crystal & space group & system & method & remark & result \\
\hline
Si-H bond cleavage in SiH(SiH₃)(OH)-H (Si cluster model) by aqueous F⁻ & - & 3 further explicit waters, etchant at 1 mol/L, associative path & r2SCAN-D4/SMD//B3LYP-D4 & this method missed its lab check & Δ‡G at 25 °C (greatest increase from the reactants or any preceding local minimum) 61.7 kJ/mol; log10 of the per-bond transition state theory rate in s⁻¹ at 25 °C in 1 M etchant 2.0 \\
m-zirconia & - & indium replacing zirconium (InZr), charge 0, spin 1/2, about C1 symmetry, nucleus: Zr with 7 O at 2.06 to 2.28 Å, 2.13 Å from the atom with the most spin & DD-PBE0 on HSE06 geometries & a lower, rearranged state exists; the isotropic part is numerically unsure by about 3 MHz; the isotropic part lacks core polarization & isotropic ⁹¹Zr HFCC 8.73 MHz \\
beta-gallium oxide & - & hafnium–oxygen defect pair (Hf_Ga–Oᵢ), charge +1, on the Ga site with 6 O at 1.94 to 2.07 Å and the O site with 3 Ga at 1.84 to 1.94 Å, atom: Ga with 5 O at 1.82 to 2.05 Å, 2.1 Å from the defect & PBEsol ΔSCF on r2SCAN geometries & such values missed their lab check, which had only other elements & Ga 2p XPS chemical shift vs. the equivalent site in the defect-free crystal 0.70 eV; Ga 2p core-level shift with respect to the site-averaged pristine bulk value 0.77 eV \\
atomic H on the Al-terminated θ-CuAl2(001) surface & - & 1.4 H atoms/nm², most stable site & BEEF-vdW on rescaled rev-vdW-DF2 geometries & the same calculation in rev-vdW-DF2 missed its lab check on pure metals & dissociative adsorption energy of gaseous H₂ per H atom (negative for exothermic adsorption) -0.01 eV \\
zinc-blende ZnTe & - & gadolinium replacing zinc (GdZn) & DFT-HSE06 & a charge may not be stable; this method missed its lab check & q_min (lowest stable charge state) -1 e \\
vacant O site near the boundary between non-crystalline ZrO₂ and non-crystalline SiO₂ & - & 5.7 Å into the amorphous ZrO2 from interface 2, at a site bonded to 3 Zr & TASK & one site in one model; shallow levels aren't counted; a lower structure may be missing & most stable defect charge state with the Fermi energy at the amorphous ZrO₂ valence-band edge 2 e; most stable charge state when EF lies at the CBM of a-ZrO₂ -2 e \\
NiSi & Pnma & Pt migration by the vacancy mechanism, starting from Pt on Si's site and a vacancy of Si, whose lowest pair has Pt moved to Ni's site, axes b < a < c & DFT-r2SCAN & not checked against measurements; may not be converged with the cell's size; the host rearranges differently round the pair and the lone vacancy & Eb(solute–vacancy), with Eb > 0 for attraction 0.34 eV \\
CH₃CH(CH₂)CH₃ on Al-terminated NiAl(100) & - & - & optB88-vdW//rev-vdW-DF2 & the same calculation in rev-vdW-DF2 missed its lab check & formation energy relative to CH₄(g) and H₂(g) 1.40 eV \\
silicon (111) surface, initially bare with a (2×2) adatom and rest-atom structure, with 5.2 × 10¹⁴ F atoms/cm² adsorbed & - & 1.53 nm² cell & HSE06//r2SCAN+rVV10 & a rebuilt layer, which a real surface needn't reach; r2SCAN+rVV10 missed its lab check on level shifts & ΔV_vac relative to the unmodified surface, referenced to the bulk-like potential in the slab interior 0.97 eV \\
bare Mo(110) & - & band of the antisymmetric Mo-N stretch of N bonded to C and three Mo (the higher in wavenumber of 2 such; one mode per cell) at the reacting site after the step NMe2* → NMe* + CH3* (earlier: NMe2 is adsorbed alone), 1.1 nm² cell & DFT-PBEsol & such values missed their lab check in r2SCAN+rVV10; the product may have lower forms & harmonic frequency 398 1/cm \\
amine-functionalized monoclinic HfO₂(001) bearing 3.8 bridging NH₂ and 3.8 bridging OH groups per square nanometer & - & surface Hf atom (bonded to 5 O and N, and to F of the adsorbate; 1.3 Å below the adsorbate-free surface's top heavy atom) beside reacted F2 (split into F (on N) and F (on Hf)), coverage 0.95 per nm² & HSE06 ΔSCF on r2SCAN+rVV10 geometries & its lab check passed, but had no case like this; the surface is metastable, as it has a lower form; its calibration, in a metal, may not carry over; other products may be lower; less sure for a transition metal in a compound & binding energy Eb of the hafnium 4f7/2 level with respect to the vacuum level of the surface without adsorbates (calibrated to one measured line) 20.87 eV \\
amorphous Si₄₀C₄₄H₆₀ (SiC:H, [H] = 42 at.%) & - & reaction Si-H + HBr → Si-Br + H2 of one molecule with one Si-H bond, at one 1.49 Å bond picked for a low product, with the attacked Si bonded to 1 H and 3 C, and the leaving H to 1 Si & transition-state theory on r2SCAN+rVV10 & not checked against measurements; the glass is a bond-switching model; no tunnelling or back reaction & common logarithm of the preexponential factor A in s⁻¹ (T = 900 °C, zero-point contribution included) 13.1 \\
the gas-phase ligand exchange MoF6 + Ga(CH3)3 → Mo(CH3)F5 + Ga(CH3)2F & - & - & ωB97X-D3(BJ) & - & S(products) − S(reactants) at 298 K and 1 bar 17.7 J/(mol K); vibrational zero-point term in ΔrH 5.2 kJ/mol \\
a regular Ga-O bond near the interface of Al2SiO5 on GaN(0001) & - & 0.1 Å into the amorphous Al2SiO5 from interface 1, the Ga face, (0001), of GaN against Al2SiO5, total charge 0, reaction: Ga-O + H2 → Ga-H + H-O & DFT-HSE06 & one path at one site in one model; the products have a lower arrangement; not checked against measurements & reverse reaction barrier 0.30 eV; reaction energy ΔEr (EFS − EIS) 0.88 eV \\
the transition state of the gas-phase ligand exchange Ti(N(CH3)2)3Cp + AlH3 → TiH(N(CH3)2)3 + AlH2Cp & - & singlet path, step 1 of 2 & ωB97X-D3(BJ) & - & magnitude of the imaginary vibrational frequency 98 1/cm; length of the additional Ti-Al bond between the two reactants 3.14 Å; Mayer bond index of the additional Ti–Al bond joining the two reactants 0.16; Hirshfeld partial charge summed over the first reactant's atoms 0.20 e \\
N₂ adsorbed on the clean InP(110) surface & - & coverage 0.68 per nm², intact & r2SCAN+rVV10 & - & q_ads (Bader, net) -0.01 e; VL shift upon adsorption -0.11 eV \\
indium gallium oxide (amorphous, 1 In per 2 Ga) & - & Ga atom (bonded to 5 O; 3.83 Å from the defect) at interstitial H (charge +1; as a hydroxyl; nearest metals Ga at 2.5 Å, In at 2.6 Å, Ga at 2.7 Å, Ga at 2.8 Å and In at 3.2 Å) & HSE06 on r2SCAN geometries & such values missed their lab check; a learned potential made the glass & ⁷¹Ga quadrupole coupling constant (C_Q) -13.4 MHz \\
the aqueous oxidation of the Si-C bond of Si(OH)2F-CH2SiH3 (a cluster model of SiC or SiCO) by H2SO5 & - & 3 further explicit waters, etchant at 1 mol/L, its parts already together, multistep oxidation & r2SCAN-D4/SMD//B3LYP-D4 & this method missed its lab check & Δ‡G at 25 °C (greatest increase from the reactants or any preceding local minimum) 80.9 kJ/mol; log10(k_Eyring/s⁻¹) per bond at 25 °C with 1 mol/L pre-associated etchant -1.4 \\
β-Si₃N₄(0001) covered with OH (6.0 nm⁻²) and NH (6.0 nm⁻²) & - & band of the antisymmetric Si-N stretch of NH bonded to two Si (mixed with the Si-O stretch of OH bonded to Si; bend of OH bonded to Si; 11 modes per cell), 1.5 nm² cell & r2SCAN+rVV10 & such values missed their lab check in r2SCAN+rVV10 & ν̃_harm of the band's lowest-wavenumber component 903 1/cm; harmonic vibrational frequency of the band's highest mode 952 1/cm; harmonic frequency ω seen with the IR field perpendicular to the surface plane 907 1/cm; harmonic IR band position for light polarized parallel to the surface 944 1/cm \\
a-In₂O₃ & - & O atom (bonded to 4 In at 2.10 to 2.23 Å), defect-free, quenched sample 7 & DFT-r2SCAN & such values missed their lab check; a learned potential made the glass & nuclear quadrupole coupling constant C_Q of ¹⁷O 4.50 MHz; ηQ 0.23 \\
BP (boron phosphide) & F4̄3m, no. 216 & in shear on (111) along [1-10], other stresses relaxed & DFT-PBEsol & not checked against measurements & engineering shear strain at peak shear stress 35 % \\
bare rutile TiO2(110) & - & ordered monolayer of the carboxylic acid C13H26O2 (R-COOH → RCOO* + H*, R = dodecyl, H* on a surface anion), 3.49 molecules per nm², 2 per cell & optB88-vdW on rev-vdW-DF2 geometries & not checked against measurements; sensitive to the slab's thickness & reaction energy per molecule relative to the uncoated surface and gas-phase molecules (negative = favorable) -3.03 eV \\
amorphous Ga-Zn oxide (Ga:Zn = 1:1) & - & Zn atom (bonded to 4 O; 2.88 Å from the defect) at an O vacancy holding one H (charge +1; as H on metal; the missing O was bonded to 3 Ga; nearest metals Ga at 1.9 Å, Ga at 2.4 Å, Ga at 2.8 Å, Zn at 2.9 Å and Zn at 3.4 Å) & DFT-r2SCAN & not checked against measurements; a learned potential made the glass; without the cell's charged background, about 0.2 eV higher per unit of positive charge; with the core hole its sign may differ & Zn 1s binding energy shift without final-state effects, relative to the Zn average in the defect-free film -0.13 eV; change in the atom's initial-state Zn 1s binding energy on introducing the defect -0.02 eV \\
hydroxylated α-cristobalite SiO₂(101) (single silanols, 4.9 OH/nm²) & - & surface O atom (bonded to Si, and to Si of the adsorbate; 0.1 Å above the adsorbate-free surface's top heavy atom) beside the adsorbed product of the step O-SiHCl2* + NH3 → O-SiHCl(NH2)* + HCl (earlier: SiHCl3 binds at O-H and loses Cl as HCl), coverage 0.61 per nm² & r2SCAN on r2SCAN+rVV10 geometries & the product may have lower forms & initial-state Bader charge of O (no core hole) -1.62 e; Bader atomic charge q(O) in the core-hole final state, hole charge counted -0.90 e \\